{"formula": "beta-K2SO4-type barium orthosilicate", "case": "C dopant on an O site (C_O), Wyckoff position 4c at (0.49, 0.25, 0.58), growth conditions giving the defect its lowest formation energy", "xc": "r2SCAN with HSE06 band edges", "defect formation enthalpy with the Fermi energy at midgap [eV]": 3.29}